Relaxed structures from a DFT study of Cu(CF2C(O)CHC(CF3)O)(hfac) adsorbed on Al/Cu-terminated η2-CuAl(001) (axes b < c < a)

They can include metastable forms and reference structures, such as a clean host or a free molecule. Learned potentials proposed many of the starting structures, and made any amorphous part.

A slab (Al72C10Cu67F11H2O4), relaxed in rev-vdW-DF2 with the first 96 atoms held:
166
Lattice="12.7364 0 0 -3.9308 11.6078 0 0 0 30" pbc="T T F"
Al 2.988 1.012 6
Al 9.356 1.012 6
Cu 0.957 2.48 6.026
Cu 7.325 2.48 6.026
Al 1.677 4.881 6
Al 8.045 4.881 6
Cu -0.354 6.35 6.026
Cu 6.015 6.35 6.026
Al 0.367 8.75 6
Al 6.735 8.75 6
Cu -1.664 10.219 6.026
Cu 4.704 10.219 6.026
Al 0.236 0.08 6.053
Al 6.604 0.08 6.053
Al -1.074 3.949 6.053
Al 5.294 3.949 6.053
Al -2.385 7.819 6.053
Al 3.984 7.819 6.053
Cu 3.058 3.192 7.314
Cu 9.426 3.192 7.314
Cu 1.748 7.061 7.314
Cu 8.116 7.061 7.314
Cu 0.438 10.931 7.314
Cu 6.806 10.931 7.314
Cu 5.284 1.789 7.399
Cu 11.652 1.789 7.399
Cu 3.973 5.659 7.399
Cu 10.341 5.659 7.399
Cu 2.663 9.528 7.399
Cu 9.031 9.528 7.399
Al 0.909 2.464 8.638
Al 7.277 2.464 8.638
Al -0.401 6.334 8.638
Al 5.967 6.334 8.638
Al -1.711 10.203 8.638
Al 4.657 10.203 8.638
Al 3.487 1.181 8.86
Al 9.855 1.181 8.86
Al 2.177 5.05 8.86
Al 8.545 5.05 8.86
Al 0.866 8.919 8.86
Al 7.235 8.919 8.86
Al 4.754 3.767 9.083
Al 11.123 3.767 9.083
Al 3.444 7.636 9.083
Al 9.812 7.636 9.083
Al 2.134 11.505 9.083
Al 8.502 11.505 9.083
Cu 1.69 0.572 10.321
Cu 8.059 0.572 10.321
Cu 0.38 4.442 10.321
Cu 6.748 4.442 10.321
Cu -0.93 8.311 10.321
Cu 5.438 8.311 10.321
Cu 2.605 3.039 10.406
Cu 8.974 3.039 10.406
Cu 1.295 6.908 10.406
Cu 7.663 6.908 10.406
Cu -0.015 10.777 10.406
Cu 6.353 10.777 10.406
Al 3.986 1.35 11.72
Al 10.354 1.35 11.72
Al 0.37 2.282 11.668
Al 6.738 2.282 11.668
Cu 4.707 3.75 11.694
Cu 11.075 3.75 11.694
Al 2.676 5.219 11.72
Al 9.044 5.219 11.72
Al -0.941 6.151 11.668
Al 5.427 6.151 11.668
Cu 3.397 7.62 11.694
Cu 9.765 7.62 11.694
Al 1.366 9.088 11.72
Al 7.734 9.088 11.72
Al -2.251 10.02 11.668
Al 4.117 10.02 11.668
Cu 2.086 11.489 11.694
Cu 8.455 11.489 11.694
Cu 1.75 0.593 12.982
Cu 8.119 0.593 12.982
Cu 0.44 4.462 12.982
Cu 6.808 4.462 12.982
Cu -0.87 8.331 12.982
Cu 5.498 8.331 12.982
Cu 2.666 3.059 13.067
Cu 9.034 3.059 13.067
Cu 1.355 6.928 13.067
Cu 7.723 6.928 13.067
Cu 0.045 10.798 13.067
Cu 6.413 10.798 13.067
Al 4.659 3.734 14.305
Al 11.028 3.734 14.305
Al 3.349 7.604 14.305
Al 9.717 7.604 14.305
Al 2.039 11.473 14.305
Al 8.407 11.473 14.305
Al 7.225 2.452 14.539
Al 5.914 6.317 14.543
Al -1.771 10.169 14.539
Al 4.599 10.184 14.531
Al 0.895 2.455 14.575
Al -0.435 6.345 14.606
Al 3.469 1.136 14.734
Al 9.816 1.16 14.715
Al 2.156 5.045 14.725
Al 0.815 8.929 14.746
Al 7.195 8.908 14.721
Al 8.521 5.042 14.763
Cu 11.823 1.806 16.01
Cu -0.036 4.303 16.035
Cu 1.26 0.41 16.071
Cu 7.602 0.427 16.136
Cu 5.448 1.859 16.063
Cu 4.145 5.711 16.077
Cu 2.824 9.589 16.064
Cu 9.176 9.581 16.055
Cu 6.302 4.295 16.186
Cu 10.526 5.739 16.168
Cu -1.382 8.161 16.15
Cu 4.959 8.156 16.15
Al 3.931 3.489 17.148
Cu 3.323 1.12 17.227
Cu 9.732 1.139 17.187
Cu 1.986 4.998 17.205
Al 2.647 7.365 17.154
Cu 0.706 8.896 17.235
Cu 7.081 8.888 17.191
Al 1.381 11.266 17.156
Al 7.806 2.641 17.276
Cu 8.421 5.023 17.257
Al 6.463 6.525 17.286
Al -1.336 10.344 17.341
Al 5.15 10.383 17.259
Al 1.182 2.48 17.491
Al 10.661 3.438 17.461
Al 7.906 11.306 17.467
Al -0.036 6.479 17.575
Al 9.196 7.636 17.655
Cu 10.271 5.671 18.685
O 11.302 3.796 19.108
F 8.395 11.497 19.064
O -0.627 6.524 19.3
O 9.566 8.339 19.346
C 0.773 2.951 19.351
C -0.253 3.758 19.769
O 8.925 5.402 20.113
F 1.859 2.918 20.208
C -0.153 6.068 20.491
C 9.113 8.393 20.55
F -2.393 10.443 20.717
C -0.017 4.766 20.804
F 6.091 5.108 20.755
F 1.337 7.867 20.82
C 8.236 6.086 20.912
C 8.352 7.453 21.23
C 9.419 9.692 21.334
C 0.298 7.186 21.395
F 8.291 10.416 21.505
C 7.133 5.269 21.625
F -0.685 8.095 21.604
H 0.442 4.485 21.75
F 7.567 4.047 21.971
H 7.883 7.783 22.156
F 0.718 6.745 22.596
F -2.856 9.397 22.576
F 6.649 5.876 22.728

A slab (Al72C10Cu67F11H2O4, net moment 0.7 μB), relaxed in rev-vdW-DF2 with the first 96 atoms held:
166
Lattice="12.7364 0 0 -3.9308 11.6078 0 0 0 30" pbc="T T F"
Al 2.988 1.012 6
Al 9.356 1.012 6
Cu 0.957 2.48 6.026
Cu 7.325 2.48 6.026
Al 1.677 4.881 6
Al 8.045 4.881 6
Cu -0.354 6.35 6.026
Cu 6.015 6.35 6.026
Al 0.367 8.75 6
Al 6.735 8.75 6
Cu -1.664 10.219 6.026
Cu 4.704 10.219 6.026
Al 0.236 0.08 6.053
Al 6.604 0.08 6.053
Al -1.074 3.949 6.053
Al 5.294 3.949 6.053
Al -2.385 7.819 6.053
Al 3.984 7.819 6.053
Cu 3.058 3.192 7.314
Cu 9.426 3.192 7.314
Cu 1.748 7.061 7.314
Cu 8.116 7.061 7.314
Cu 0.438 10.931 7.314
Cu 6.806 10.931 7.314
Cu 5.284 1.789 7.399
Cu 11.652 1.789 7.399
Cu 3.973 5.659 7.399
Cu 10.341 5.659 7.399
Cu 2.663 9.528 7.399
Cu 9.031 9.528 7.399
Al 0.909 2.464 8.638
Al 7.277 2.464 8.638
Al -0.401 6.334 8.638
Al 5.967 6.334 8.638
Al -1.711 10.203 8.638
Al 4.657 10.203 8.638
Al 3.487 1.181 8.86
Al 9.855 1.181 8.86
Al 2.177 5.05 8.86
Al 8.545 5.05 8.86
Al 0.866 8.919 8.86
Al 7.235 8.919 8.86
Al 4.754 3.767 9.083
Al 11.123 3.767 9.083
Al 3.444 7.636 9.083
Al 9.812 7.636 9.083
Al 2.134 11.505 9.083
Al 8.502 11.505 9.083
Cu 1.69 0.572 10.321
Cu 8.059 0.572 10.321
Cu 0.38 4.442 10.321
Cu 6.748 4.442 10.321
Cu -0.93 8.311 10.321
Cu 5.438 8.311 10.321
Cu 2.605 3.039 10.406
Cu 8.974 3.039 10.406
Cu 1.295 6.908 10.406
Cu 7.663 6.908 10.406
Cu -0.015 10.777 10.406
Cu 6.353 10.777 10.406
Al 3.986 1.35 11.72
Al 10.354 1.35 11.72
Al 0.37 2.282 11.668
Al 6.738 2.282 11.668
Cu 4.707 3.75 11.694
Cu 11.075 3.75 11.694
Al 2.676 5.219 11.72
Al 9.044 5.219 11.72
Al -0.941 6.151 11.668
Al 5.427 6.151 11.668
Cu 3.397 7.62 11.694
Cu 9.765 7.62 11.694
Al 1.366 9.088 11.72
Al 7.734 9.088 11.72
Al -2.251 10.02 11.668
Al 4.117 10.02 11.668
Cu 2.086 11.489 11.694
Cu 8.455 11.489 11.694
Cu 1.75 0.593 12.982
Cu 8.119 0.593 12.982
Cu 0.44 4.462 12.982
Cu 6.808 4.462 12.982
Cu -0.87 8.331 12.982
Cu 5.498 8.331 12.982
Cu 2.666 3.059 13.067
Cu 9.034 3.059 13.067
Cu 1.355 6.928 13.067
Cu 7.723 6.928 13.067
Cu 0.045 10.798 13.067
Cu 6.413 10.798 13.067
Al 4.659 3.734 14.305
Al 11.028 3.734 14.305
Al 3.349 7.604 14.305
Al 9.717 7.604 14.305
Al 2.039 11.473 14.305
Al 8.407 11.473 14.305
Al 0.853 2.448 14.528
Al -0.457 6.312 14.546
Al -1.773 10.177 14.538
Al 4.571 10.198 14.518
Al 7.253 2.459 14.601
Al 9.825 1.143 14.739
Al 3.437 1.154 14.742
Al 2.156 5.043 14.74
Al 8.512 5.03 14.736
Al 6.019 6.317 14.693
Al 0.814 8.909 14.749
Al 7.179 8.939 14.755
Cu 4.998 8.177 16.032
Cu 1.234 0.414 16.148
Cu 11.827 1.842 16.058
Cu 5.413 1.851 16.053
Cu 6.291 4.25 16.132
Cu 4.155 5.726 16.137
Cu 10.494 5.722 16.08
Cu 2.824 9.56 16.078
Cu 9.184 9.567 16.074
Cu 7.589 0.444 16.17
Cu -0.082 4.285 16.151
Cu -1.401 8.144 16.162
Al 8.924 7.337 17.147
Cu 3.345 1.119 17.24
Cu 9.717 1.137 17.227
Al 10.367 3.499 17.167
Cu 2.04 5.015 17.214
Cu 8.406 4.956 17.213
Cu 0.728 8.864 17.247
Al 7.759 11.25 17.153
Al 1.398 11.259 17.159
Al 1.402 2.635 17.261
Al 0.081 6.49 17.281
Cu 7.049 8.868 17.289
Al -1.283 10.338 17.302
Al 5.087 10.361 17.267
Al 2.805 7.419 17.426
Al 4.096 3.547 17.472
Al 7.658 2.543 17.562
Al 5.653 7.013 18.14
Cu 6.447 4.58 18.554
O 3.935 7.505 18.971
O 4.572 3.694 19.235
O 7.141 2.511 19.284
O 6.253 6.271 19.687
F 2.535 9.644 20.132
C 3.747 7.615 20.327
F 1.382 7.8 20.328
F 8.335 0.244 20.353
C 6.695 1.961 20.399
F 2.138 2.469 20.442
C 4.458 3.022 20.384
C 2.538 8.416 20.726
C 5.432 2.199 20.935
F 2.709 4.489 21.037
C 5.726 6.283 20.951
C 3.125 3.197 21.068
C 7.735 1.173 21.156
C 4.553 7.057 21.252
F 8.736 1.977 21.611
F 7.447 4.841 21.681
H 5.205 1.734 21.892
C 6.363 5.567 21.907
F 2.454 8.603 22.055
F 7.22 0.519 22.22
H 4.295 7.195 22.3
F 3.142 2.795 22.357
F 5.969 5.488 23.171

A slab (Al72C10Cu67F11H2O4), relaxed in rev-vdW-DF2 with the first 96 atoms held:
166
Lattice="12.7364 0 0 -3.9308 11.6078 0 0 0 30" pbc="T T F"
Al 2.988 1.012 6
Al 9.356 1.012 6
Cu 0.957 2.48 6.026
Cu 7.325 2.48 6.026
Al 1.677 4.881 6
Al 8.045 4.881 6
Cu -0.354 6.35 6.026
Cu 6.015 6.35 6.026
Al 0.367 8.75 6
Al 6.735 8.75 6
Cu -1.664 10.219 6.026
Cu 4.704 10.219 6.026
Al 0.236 0.08 6.053
Al 6.604 0.08 6.053
Al -1.074 3.949 6.053
Al 5.294 3.949 6.053
Al -2.385 7.819 6.053
Al 3.984 7.819 6.053
Cu 3.058 3.192 7.314
Cu 9.426 3.192 7.314
Cu 1.748 7.061 7.314
Cu 8.116 7.061 7.314
Cu 0.438 10.931 7.314
Cu 6.806 10.931 7.314
Cu 5.284 1.789 7.399
Cu 11.652 1.789 7.399
Cu 3.973 5.659 7.399
Cu 10.341 5.659 7.399
Cu 2.663 9.528 7.399
Cu 9.031 9.528 7.399
Al 0.909 2.464 8.638
Al 7.277 2.464 8.638
Al -0.401 6.334 8.638
Al 5.967 6.334 8.638
Al -1.711 10.203 8.638
Al 4.657 10.203 8.638
Al 3.487 1.181 8.86
Al 9.855 1.181 8.86
Al 2.177 5.05 8.86
Al 8.545 5.05 8.86
Al 0.866 8.919 8.86
Al 7.235 8.919 8.86
Al 4.754 3.767 9.083
Al 11.123 3.767 9.083
Al 3.444 7.636 9.083
Al 9.812 7.636 9.083
Al 2.134 11.505 9.083
Al 8.502 11.505 9.083
Cu 1.69 0.572 10.321
Cu 8.059 0.572 10.321
Cu 0.38 4.442 10.321
Cu 6.748 4.442 10.321
Cu -0.93 8.311 10.321
Cu 5.438 8.311 10.321
Cu 2.605 3.039 10.406
Cu 8.974 3.039 10.406
Cu 1.295 6.908 10.406
Cu 7.663 6.908 10.406
Cu -0.015 10.777 10.406
Cu 6.353 10.777 10.406
Al 3.986 1.35 11.72
Al 10.354 1.35 11.72
Al 0.37 2.282 11.668
Al 6.738 2.282 11.668
Cu 4.707 3.75 11.694
Cu 11.075 3.75 11.694
Al 2.676 5.219 11.72
Al 9.044 5.219 11.72
Al -0.941 6.151 11.668
Al 5.427 6.151 11.668
Cu 3.397 7.62 11.694
Cu 9.765 7.62 11.694
Al 1.366 9.088 11.72
Al 7.734 9.088 11.72
Al -2.251 10.02 11.668
Al 4.117 10.02 11.668
Cu 2.086 11.489 11.694
Cu 8.455 11.489 11.694
Cu 1.75 0.593 12.982
Cu 8.119 0.593 12.982
Cu 0.44 4.462 12.982
Cu 6.808 4.462 12.982
Cu -0.87 8.331 12.982
Cu 5.498 8.331 12.982
Cu 2.666 3.059 13.067
Cu 9.034 3.059 13.067
Cu 1.355 6.928 13.067
Cu 7.723 6.928 13.067
Cu 0.045 10.798 13.067
Cu 6.413 10.798 13.067
Al 4.659 3.734 14.305
Al 11.028 3.734 14.305
Al 3.349 7.604 14.305
Al 9.717 7.604 14.305
Al 2.039 11.473 14.305
Al 8.407 11.473 14.305
Al 5.916 6.281 14.525
Al 0.876 2.425 14.586
Al 7.221 2.437 14.553
Al -0.417 6.319 14.572
Al -1.725 10.204 14.586
Al 4.609 10.205 14.56
Al 9.833 1.184 14.747
Al 2.164 5.043 14.698
Al 8.499 5.029 14.747
Al 0.855 8.912 14.736
Al 3.441 1.159 14.763
Al 7.153 8.874 14.788
Cu 9.145 9.573 15.927
Cu -0.036 4.316 16.024
Cu 10.476 5.781 16.025
Cu -1.311 8.145 16.012
Cu 5.438 1.814 16.095
Cu 4.143 5.708 16.072
Cu 4.992 8.157 16.052
Cu 2.852 9.573 16.11
Cu 1.241 0.386 16.175
Cu 7.609 0.431 16.193
Cu 11.832 1.898 16.154
Cu 6.278 4.271 16.169
Al 3.923 3.448 17.125
Cu 9.722 1.201 17.227
Cu 2.013 4.999 17.163
Cu 8.393 5.183 17.218
Al 2.656 7.353 17.175
Cu 0.691 8.802 17.244
Al 1.337 11.184 17.175
Cu 3.303 1.015 17.271
Al 7.805 2.712 17.278
Al 6.345 6.475 17.309
Cu 7.141 8.768 17.321
Al 7.897 11.254 17.299
Al 5.141 10.364 17.366
Al 1.253 2.584 17.495
Al 10.489 3.719 17.452
Al -1.484 10.16 17.528
Al -0.151 6.345 17.606
Al 9.398 7.655 17.561
F -2.449 9.065 18.663
Cu 11.508 1.833 18.796
O 11.046 4.28 19.028
C 6.205 9.499 18.956
O 7.863 11.155 19.105
O 0.726 2.654 19.213
C -0.849 5.342 19.379
F 9.895 6.676 19.685
F 5.382 8.666 19.726
C 6.865 10.524 19.723
C 1.018 3.716 20.016
C 0.385 4.908 20.088
F 3.324 3.112 20.192
C -1.64 6.261 20.302
F -0.963 7.388 20.612
O 11.028 1.687 20.703
H 0.813 5.631 20.785
C 2.192 3.414 20.925
C 6.441 10.986 20.982
C 10.533 0.717 21.358
F 10.699 5.688 21.447
H 5.8 10.347 21.584
F 1.948 2.335 21.695
F 2.522 4.444 21.73
F 8.853 1.962 22.492
C 9.931 1.163 22.706
F 10.831 1.87 23.42
F 9.52 0.126 23.474

A slab (Al72C10Cu67F11H2O4), relaxed in rev-vdW-DF2 with the first 96 atoms held:
166
Lattice="12.7364 0 0 -3.9308 11.6078 0 0 0 30" pbc="T T F"
Al 2.988 1.012 6
Al 9.356 1.012 6
Cu 0.957 2.48 6.026
Cu 7.325 2.48 6.026
Al 1.677 4.881 6
Al 8.045 4.881 6
Cu -0.354 6.35 6.026
Cu 6.015 6.35 6.026
Al 0.367 8.75 6
Al 6.735 8.75 6
Cu -1.664 10.219 6.026
Cu 4.704 10.219 6.026
Al 0.236 0.08 6.053
Al 6.604 0.08 6.053
Al -1.074 3.949 6.053
Al 5.294 3.949 6.053
Al -2.385 7.819 6.053
Al 3.984 7.819 6.053
Cu 3.058 3.192 7.314
Cu 9.426 3.192 7.314
Cu 1.748 7.061 7.314
Cu 8.116 7.061 7.314
Cu 0.438 10.931 7.314
Cu 6.806 10.931 7.314
Cu 5.284 1.789 7.399
Cu 11.652 1.789 7.399
Cu 3.973 5.659 7.399
Cu 10.341 5.659 7.399
Cu 2.663 9.528 7.399
Cu 9.031 9.528 7.399
Al 0.909 2.464 8.638
Al 7.277 2.464 8.638
Al -0.401 6.334 8.638
Al 5.967 6.334 8.638
Al -1.711 10.203 8.638
Al 4.657 10.203 8.638
Al 3.487 1.181 8.86
Al 9.855 1.181 8.86
Al 2.177 5.05 8.86
Al 8.545 5.05 8.86
Al 0.866 8.919 8.86
Al 7.235 8.919 8.86
Al 4.754 3.767 9.083
Al 11.123 3.767 9.083
Al 3.444 7.636 9.083
Al 9.812 7.636 9.083
Al 2.134 11.505 9.083
Al 8.502 11.505 9.083
Cu 1.69 0.572 10.321
Cu 8.059 0.572 10.321
Cu 0.38 4.442 10.321
Cu 6.748 4.442 10.321
Cu -0.93 8.311 10.321
Cu 5.438 8.311 10.321
Cu 2.605 3.039 10.406
Cu 8.974 3.039 10.406
Cu 1.295 6.908 10.406
Cu 7.663 6.908 10.406
Cu -0.015 10.777 10.406
Cu 6.353 10.777 10.406
Al 3.986 1.35 11.72
Al 10.354 1.35 11.72
Al 0.37 2.282 11.668
Al 6.738 2.282 11.668
Cu 4.707 3.75 11.694
Cu 11.075 3.75 11.694
Al 2.676 5.219 11.72
Al 9.044 5.219 11.72
Al -0.941 6.151 11.668
Al 5.427 6.151 11.668
Cu 3.397 7.62 11.694
Cu 9.765 7.62 11.694
Al 1.366 9.088 11.72
Al 7.734 9.088 11.72
Al -2.251 10.02 11.668
Al 4.117 10.02 11.668
Cu 2.086 11.489 11.694
Cu 8.455 11.489 11.694
Cu 1.75 0.593 12.982
Cu 8.119 0.593 12.982
Cu 0.44 4.462 12.982
Cu 6.808 4.462 12.982
Cu -0.87 8.331 12.982
Cu 5.498 8.331 12.982
Cu 2.666 3.059 13.067
Cu 9.034 3.059 13.067
Cu 1.355 6.928 13.067
Cu 7.723 6.928 13.067
Cu 0.045 10.798 13.067
Cu 6.413 10.798 13.067
Al 4.659 3.734 14.305
Al 11.028 3.734 14.305
Al 3.349 7.604 14.305
Al 9.717 7.604 14.305
Al 2.039 11.473 14.305
Al 8.407 11.473 14.305
Al -0.448 6.293 14.548
Al 4.593 10.18 14.534
Al 0.905 2.491 14.612
Al 7.222 2.456 14.552
Al 5.949 6.323 14.598
Al -1.743 10.184 14.579
Al 9.796 1.15 14.722
Al 3.47 1.176 14.699
Al 8.518 5.008 14.723
Al 0.839 8.884 14.739
Al 7.21 8.933 14.735
Al 2.11 5.061 14.785
Cu 1.271 0.435 16.028
Cu 11.779 1.849 15.974
Cu 10.496 5.723 16.05
Cu 5.437 1.85 16.06
Cu 4.124 5.703 16.083
Cu 5.012 8.146 16.146
Cu -1.366 8.163 16.1
Cu 2.832 9.565 16.082
Cu 9.219 9.597 16.131
Cu 7.558 0.413 16.152
Cu -0.084 4.243 16.22
Cu 6.256 4.304 16.176
Al 1.314 11.222 17.125
Cu 3.313 1.122 17.173
Cu 9.654 1.157 17.191
Al 3.942 3.479 17.18
Al 10.373 3.522 17.165
Cu 8.373 5.042 17.195
Al 2.715 7.358 17.209
Cu 0.714 8.832 17.232
Cu 7.104 8.909 17.203
Al 7.68 2.644 17.32
Cu 1.992 4.935 17.308
Al -0.011 6.458 17.343
Al 5.127 10.373 17.269
Al 7.842 11.441 17.403
Al 6.333 6.461 17.527
Al 9.233 7.375 17.465
Al -1.371 10.316 17.507
Al 1.144 2.423 17.649
Cu 8.897 9.594 18.727
O 12.353 0.281 19.025
O 9.989 7.356 19.15
O -1.914 10.292 19.243
C 0.453 1.361 19.394
C 5.906 6.71 19.605
F 11.269 2.791 19.684
O 7.351 8.57 19.709
F 4.795 7.517 19.789
C 7.182 7.352 20.028
C 1.678 0.934 20.118
C -1.616 11.355 20.052
F -1.046 5.66 20.206
C 9.551 6.692 20.197
F 0.677 10.71 20.237
C -0.348 2.278 20.313
F 5.65 5.519 20.256
C 8.242 6.52 20.556
F 0.396 3.339 20.713
H 2.1 1.663 20.812
C -2.051 6.091 21.019
C -0.444 11.05 20.959
H 7.982 5.762 21.294
F 11.925 1.664 21.423
F 3.835 0.484 21.744
F 10.285 5.045 21.77
F -1.52 7.022 21.844
F -0.709 9.992 21.758

A slab (Al72C10Cu67F11H2O4, net moment 0.8 μB), relaxed in rev-vdW-DF2 with the first 96 atoms held:
166
Lattice="12.7364 0 0 -3.9308 11.6078 0 0 0 30" pbc="T T F"
Al 2.988 1.012 6
Al 9.356 1.012 6
Cu 0.957 2.48 6.026
Cu 7.325 2.48 6.026
Al 1.677 4.881 6
Al 8.045 4.881 6
Cu -0.354 6.35 6.026
Cu 6.015 6.35 6.026
Al 0.367 8.75 6
Al 6.735 8.75 6
Cu -1.664 10.219 6.026
Cu 4.704 10.219 6.026
Al 0.236 0.08 6.053
Al 6.604 0.08 6.053
Al -1.074 3.949 6.053
Al 5.294 3.949 6.053
Al -2.385 7.819 6.053
Al 3.984 7.819 6.053
Cu 3.058 3.192 7.314
Cu 9.426 3.192 7.314
Cu 1.748 7.061 7.314
Cu 8.116 7.061 7.314
Cu 0.438 10.931 7.314
Cu 6.806 10.931 7.314
Cu 5.284 1.789 7.399
Cu 11.652 1.789 7.399
Cu 3.973 5.659 7.399
Cu 10.341 5.659 7.399
Cu 2.663 9.528 7.399
Cu 9.031 9.528 7.399
Al 0.909 2.464 8.638
Al 7.277 2.464 8.638
Al -0.401 6.334 8.638
Al 5.967 6.334 8.638
Al -1.711 10.203 8.638
Al 4.657 10.203 8.638
Al 3.487 1.181 8.86
Al 9.855 1.181 8.86
Al 2.177 5.05 8.86
Al 8.545 5.05 8.86
Al 0.866 8.919 8.86
Al 7.235 8.919 8.86
Al 4.754 3.767 9.083
Al 11.123 3.767 9.083
Al 3.444 7.636 9.083
Al 9.812 7.636 9.083
Al 2.134 11.505 9.083
Al 8.502 11.505 9.083
Cu 1.69 0.572 10.321
Cu 8.059 0.572 10.321
Cu 0.38 4.442 10.321
Cu 6.748 4.442 10.321
Cu -0.93 8.311 10.321
Cu 5.438 8.311 10.321
Cu 2.605 3.039 10.406
Cu 8.974 3.039 10.406
Cu 1.295 6.908 10.406
Cu 7.663 6.908 10.406
Cu -0.015 10.777 10.406
Cu 6.353 10.777 10.406
Al 3.986 1.35 11.72
Al 10.354 1.35 11.72
Al 0.37 2.282 11.668
Al 6.738 2.282 11.668
Cu 4.707 3.75 11.694
Cu 11.075 3.75 11.694
Al 2.676 5.219 11.72
Al 9.044 5.219 11.72
Al -0.941 6.151 11.668
Al 5.427 6.151 11.668
Cu 3.397 7.62 11.694
Cu 9.765 7.62 11.694
Al 1.366 9.088 11.72
Al 7.734 9.088 11.72
Al -2.251 10.02 11.668
Al 4.117 10.02 11.668
Cu 2.086 11.489 11.694
Cu 8.455 11.489 11.694
Cu 1.75 0.593 12.982
Cu 8.119 0.593 12.982
Cu 0.44 4.462 12.982
Cu 6.808 4.462 12.982
Cu -0.87 8.331 12.982
Cu 5.498 8.331 12.982
Cu 2.666 3.059 13.067
Cu 9.034 3.059 13.067
Cu 1.355 6.928 13.067
Cu 7.723 6.928 13.067
Cu 0.045 10.798 13.067
Cu 6.413 10.798 13.067
Al 4.659 3.734 14.305
Al 11.028 3.734 14.305
Al 3.349 7.604 14.305
Al 9.717 7.604 14.305
Al 2.039 11.473 14.305
Al 8.407 11.473 14.305
Al 5.916 6.322 14.546
Al -1.775 10.178 14.535
Al 4.601 10.187 14.548
Al 0.862 2.461 14.577
Al 7.262 2.451 14.599
Al -0.452 6.301 14.55
Al 3.486 1.168 14.676
Al 2.125 5.053 14.736
Al 8.497 5.058 14.739
Al 0.817 8.905 14.74
Al 9.83 1.141 14.756
Al 7.189 8.908 14.755
Cu 1.241 0.433 16.096
Cu 7.621 0.427 16.144
Cu 5.482 1.807 16.097
Cu 11.825 1.802 16.104
Cu 6.296 4.274 16.141
Cu 4.133 5.72 16.061
Cu 10.497 5.703 16.073
Cu -1.399 8.148 16.129
Cu 2.808 9.597 16.064
Cu 9.174 9.625 16.087
Cu -0.099 4.247 16.2
Cu 4.977 8.169 16.161
Cu 3.35 1.066 17.088
Al 3.964 3.514 17.143
Al 9.058 7.398 17.145
Al 10.336 3.482 17.167
Cu 2.011 4.999 17.215
Cu 8.383 4.998 17.233
Al 2.689 7.391 17.156
Cu 0.698 8.847 17.227
Cu 9.71 1.127 17.266
Al 0.008 6.459 17.32
Al 6.386 6.474 17.317
Cu 7.09 8.892 17.254
Al -1.263 10.347 17.288
Al 5.14 10.382 17.305
Al 1.272 2.577 17.501
Al 1.503 11.21 17.45
Al 7.602 2.587 17.564
Al 7.924 11.317 17.56
Cu 4.812 1.912 18.787
O 6.842 2.489 19.234
O 1.855 11.521 19.195
O 8.6 11.513 19.222
O 1.351 2.313 19.285
F -2.74 8.768 19.837
F 3.375 9.088 19.906
C 2.185 1.586 19.98
C -3.153 11.129 19.982
C 2.663 11.338 20.233
C 1.924 0.222 20.302
C 7.394 2.054 20.386
C 3.464 2.189 20.352
F 9.123 3.684 20.462
F 3.397 3.538 20.586
C 9.404 9.739 20.62
F 8.105 9.412 20.728
C 7.32 0.75 20.844
C 2.687 9.931 20.765
F 1.439 9.409 20.866
H -1.292 11.341 20.966
C 8.079 3.139 21.171
F 4.074 1.602 21.44
F 7.234 4.168 21.438
H 7.837 0.512 21.771
F -2.765 9.644 21.837
F 3.287 9.83 21.965
F 8.583 2.696 22.341
